Calculated properties

PET-OMat-S (machine-learned potential) predicts that Fe2CoPtNi2 in P4mm has a shear modulus (Hill average) of 70.50 GPa, a Young's modulus (Hill average) of 186.3 GPa, an elastic constant C11 of 307.2 GPa, an elastic constant C12 of 75.78 GPa, an elastic constant C13 of 144.4 GPa and an elastic constant C33 of 218.8 GPa.

r2SCAN+D3(BJ) gives VSb3Se8 in R-3m, #166 a formation energy of -0.4 eV/atom.

DFT-LDA gives oxammite (C2H10N2O5) a calculated smallest direct gap of 3.303 eV.

HSE06 hybrid DFT predicts that Mo4MnGaSe8 in F-43m, #216 (-1% (111) biaxial strain) has a largest spin moment on one atom of 3.620 μB.